rhombohedral PbSiCTe [R3m], two-dimensional structure, 2-layer-thick film | RPBE (remark: doubtful) | electron affinity 3.72 eV
InSb(110) surface, 6.9 Å slab | DFT-LDA | electron affinity 4.53 eV [experiment: electron affinity = 4.59 eV (single crystal, (110) face, photoelectric threshold minus gap)]
TiWO5 [Pmn21], (100) surface, 7.6 Å film | HSEsol | electron affinity 4.56 eV
HfOTe [P3m1], (11-20) surface, 5.3 Å film | DFT (PBEsol) | electron affinity 4.23 eV
GeSiN2O [P21], (100) surface, 9.6 Å film | HSEsol | electron affinity 3.36 eV
Cu2S, thin (001)-oriented layer, with a thickness of about 8 Å | DFT-LDA | electron affinity 4.04 eV
MgZn4S5, thin (11-20)-oriented layer, thickness t ≈ 8 Å (ordered-cell indices) | PBE+D3(BJ) | electron affinity 3.53 eV
3R-MoS2 [R3m], sheet, 1 layer | HSE06@PBE | electron affinity 3.73 eV [experiment: MoS2 (P63/mmc): electron affinity = 4 eV]